Simulation summary

Ba2MnF6 (P-3m1) was studied in r2SCAN+U, where its mean atomic volume equals 15 Å^3/atom.

Sc2ZrIn (P4/mmm) was studied in DFT-r2SCAN, where its mean atomic volume equals 23 Å^3/atom.

Within r2SCAN+rVV10, Pb2PoI2 (#166) is found to have a mean atomic volume of 40 Å^3/atom.

Within DFT-r2SCAN, ZrTiMn4 (R3m) is found to have a mean atomic volume of 15 Å^3/atom.

Within r2SCAN+rVV10, KLiAg2Cl4 (#23) is found to have a mean atomic volume of 23 Å^3/atom.

Within DFT-r2SCAN, Y2Mg3UN6 (#12) is found to have a mean atomic volume of 13 Å^3/atom.

SrSn2Te4 (#63) was studied in r2SCAN+rVV10, where its mean atomic volume equals 33 Å^3/atom.

Mg2PdZn6 (C2/m) was studied in DFT-r2SCAN, where its mean atomic volume equals 16 Å^3/atom.

Within DFT-r2SCAN, Nb12Pt3In (#47) is found to have a mean atomic volume of 18 Å^3/atom.

LaBi2O6 (#162) was studied in DFT-r2SCAN, where its mean atomic volume equals 16 Å^3/atom.

Y3ScSb2 (#71) was studied in r2SCAN+rVV10, where its mean atomic volume equals 27 Å^3/atom.

LiTlZnBr4 (#11) was studied in r2SCAN+rVV10, where its mean atomic volume equals 28 Å^3/atom.

Sn3P4 (#166) was studied in r2SCAN+rVV10, where its mean atomic volume equals 24 Å^3/atom.

Within r2SCAN+U, TlFeOsO6 (P312) is found to have a mean atomic volume of 12 Å^3/atom.

Within r2SCAN+rVV10, ScPS4 (#14) is found to have a mean atomic volume of 22 Å^3/atom.

Nb10Si7 (P-31m) was studied in DFT-r2SCAN, where its mean atomic volume equals 16 Å^3/atom.